Computed values

According to r2SCAN with HSE06 band edges, Co substituting for Zn (Co_Zn) in cubic ordered Mg0.25Zn0.75Se in P-43m (chemically ordered alloy) (remark: such peaks were too low in GaN; this method missed its lab check on levels) has a free-to-bound emission peak (radiative hole capture, initial q = -1) of 2.24 eV.